| compound | space group | system | method | remark | net moment [μB/atom] |
|---|---|---|---|---|---|
| In2MnZnF6 | Fm-3m | - | PBEsol+U | - | 0.50 |
| WVTe4 | Amm2 | - | rVV10 | - | 0.16 |
| CrCu3TeSe3 | R3m, no. 160 | - | HSE06 | - | 0.13 |
| Mn3ZnS2Te2 | Pm | +1.2% shear strain between [001] and [010] | r2SCAN+rVV10 | - | 0.00 |
| Co4CuAgAl2 | Cmmm, no. 65 | - | WC | - | 0.53 |
| SrNi | P63/mmc | on the lattice of BaNi | r2SCAN | - | 0.21 |
| Sr2CoAuP2 | P-6m2, no. 187 | - | HISS | doubtful | 0.33 |
| SrCaMnSeO6 | I-4, no. 82 | - | optB88-vdW+U | not the ground state | 0.30 |